Calculated properties

With DFT-r2SCAN, we obtain for orthorhombic Rb$_2$WMo$_2$O$_{10}$ in P2$_1$2$_1$2$_1$ a density of 4.90 g/cm³, an energy above competing phases of 18 meV/atom and a cohesive energy of 5.53 eV/atom. With DFT-r2SCAN, we obtain for rhombohedral Ca$_2$Cd$_2$N in R$\bar{3}$m a density of 4.67 g/cm³, an energy above competing phases of 33 meV/atom, a cohesive energy of 2.80 eV/atom and a states at Fermi level of 0.26 per eV per atom. With DFT-r2SCAN, we obtain for ReGe2 in I4/mmm a density of 12.37 g/cm³, an energy above competing phases of 285 meV/atom, a cohesive energy of 4.82 eV/atom and a states at Fermi level of 0.48 per eV per atom. With r2SCAN+rVV10, we obtain for triclinic Hg$_3$V$_2$O$_8$ in P$\bar{1}$ a density of 7.83 g/cm³ and a cohesive energy of 4.26 eV/atom. With r2SCAN+rVV10, we obtain for hexagonal thallium(I) arsenate (Tl$_3$AsO$_4$) in P6$_3$ a density of 7.93 g/cm³, an energy above competing phases of -79 meV/atom and a cohesive energy of 3.89 eV/atom. With rev-vdW-DF2, we obtain for triclinic Cs$_4$HgTeF$_4$ in P$\bar{1}$ a density of 5.19 g/cm³ and an energy above competing phases of 92 meV/atom. With DFT-r2SCAN, we obtain for monoclinic CaCo$_2$PtO$_6$ in C2/m a density of 6.30 g/cm³, an energy above competing phases of 12 meV/atom and a cohesive energy of 4.98 eV/atom. Calculations on HgTiO3 in R3c with DFT-r2SCAN yield a density of 8.54 g/cm³, an energy above competing phases of 70 meV/atom and a cohesive energy of 4.82 eV/atom. With r2SCAN+rVV10, we obtain for tetragonal InSn$_2$Cl$_5$ in I4/mcm a density of 4.07 g/cm³, an energy above competing phases of 20 meV/atom and a cohesive energy of 3.18 eV/atom. Calculations on YCdSi in P-6m2 with DFT-r2SCAN yield a density of 5.71 g/cm³, an energy above competing phases of 162 meV/atom, a cohesive energy of 3.74 eV/atom and a states at Fermi level of 0.40 per eV per atom. With r2SCAN+rVV10, we obtain for tetragonal Sr$_2$Pb$_3$In$_6$Te$_5$ in P4/mmm a density of 6.83 g/cm³, a cohesive energy of 3.23 eV/atom and a states at Fermi level of 0.221 per eV per atom. With r2SCAN+rVV10, we obtain for SrCd2SbP in P21/m a density of 5.77 g/cm³, an energy above competing phases of 25 meV/atom and a cohesive energy of 2.86 eV/atom. Calculations on monoclinic Ba$_3$Cd$_2$As$_4$ in C2/m with r2SCAN+rVV10 yield a density of 5.87 g/cm³, an energy above competing phases of -9 meV/atom, a cohesive energy of 3.46 eV/atom and a states at Fermi level of 0.08 per eV per atom. With DFT-r2SCAN, we obtain for Ba(OH)I in R3m a density of 4.39 g/cm³, an energy above competing phases of 40 meV/atom and a cohesive energy of 4.15 eV/atom. With DFT-r2SCAN, we obtain for tetragonal KAuS$_2$ in P4/mbm a density of 5.02 g/cm³, an energy above competing phases of -23 meV/atom and a cohesive energy of 3.25 eV/atom. Calculations on rhombohedral Bi$_2$ScGaO$_6$ in R3 with DFT-HSE06 yield a density of 8.01 g/cm³ and an energy above competing phases of 58 meV/atom. With DFT-r2SCAN, we obtain for rhombohedral Nb$_5$B$_8$F$_2$ in R$\bar{3}$m a density of 6.05 g/cm³, an energy above competing phases of 168 meV/atom, a cohesive energy of 6.60 eV/atom and a states at Fermi level of 0.33 per eV per atom. With r2SCAN+rVV10, we obtain for monoclinic RbGaBr$_3$ in P2$_1$/c a density of 3.76 g/cm³, an energy above competing phases of -21 meV/atom and a cohesive energy of 3.05 eV/atom. With DFT-PBEsol, we obtain for rhombohedral Pd$_2$Cu$_2$Zn$_3$Sn$_2$ in R$\bar{3}$m a density of 9.00 g/cm³ and a states at Fermi level of 0.29 per eV per atom. Calculations on tetragonal YCu$_2$H in P4/nmm with DFT-PBE yield a density of 6.33 g/cm³, an energy above competing phases of 84 meV/atom, a cohesive energy of 3.69 eV/atom and a states at Fermi level of 0.40 per eV per atom. Calculations on YCoSn2 in Cmcm with DFT-r2SCAN yield a density of 7.71 g/cm³, an energy above competing phases of 80 meV/atom, a cohesive energy of 4.22 eV/atom and a states at Fermi level of 0.40 per eV per atom. With DFT-r2SCAN, we obtain for tetragonal RhPb$_4$ in I422 a density of 11.69 g/cm³, an energy above competing phases of 91 meV/atom, a cohesive energy of 3.35 eV/atom and a states at Fermi level of 0.58 per eV per atom. Calculations on trigonal Pb$_2$MgF$_6$ in P$\bar{3}$m1 with r2SCAN+rVV10 yield a density of 7.94 g/cm³, an energy above competing phases of 52 meV/atom and a cohesive energy of 4.46 eV/atom. With DFT-r2SCAN, we obtain for tetragonal KGa$_2$Sn$_2$ in I4/mmm a density of 5.26 g/cm³, an energy above competing phases of 31 meV/atom, a cohesive energy of 2.79 eV/atom and a states at Fermi level of 0.24 per eV per atom. With DFT-PBEsol, we obtain for tetragonal NiPd$_2$Be$_3$ in P4/mmm a density of 8.11 g/cm³ and a states at Fermi level of 0.29 per eV per atom. With DFT (LDA), we obtain for tetragonal ThAsS in P4/nmm a density of 8.81 g/cm³ and a states at Fermi level of 0.34 per eV per atom. With DFT-r2SCAN, we obtain for cubic Pt$_4$Be$_3$ in Im$\bar{3}$m a density of 15.55 g/cm³, an energy above competing phases of 40 meV/atom, a cohesive energy of 5.56 eV/atom and a states at Fermi level of 0.26 per eV per atom. Calculations on orthorhombic lithium orthotitanate (Li$_4$TiO$_4$) in Cmcm with DFT-r2SCAN yield a density of 2.61 g/cm³, an energy above competing phases of -5 meV/atom and a cohesive energy of 5.07 eV/atom. Calculations on hexagonal Li$_2$IrPt in P$\bar{6}$m2 with DFT-r2SCAN yield a density of 12.42 g/cm³. Calculations on monoclinic AlTh$_2$TaO$_8$ in P2 with DFT-r2SCAN yield a density of 8.64 g/cm³, an energy above competing phases of 67 meV/atom and a cohesive energy of 7.48 eV/atom. Calculations on trigonal thallium aluminum molybdate (TlAlMo$_2$O$_8$) in P$\bar{3}$m1 with DFT-r2SCAN yield a density of 4.63 g/cm³, an energy above competing phases of -12 meV/atom and a cohesive energy of 5.56 eV/atom. With r2SCAN+rVV10, we obtain for HfZrSi2 in Amm2 a density of 7.90 g/cm³, an energy above competing phases of 3 meV/atom, a cohesive energy of 6.51 eV/atom and a states at Fermi level of 0.23 per eV per atom.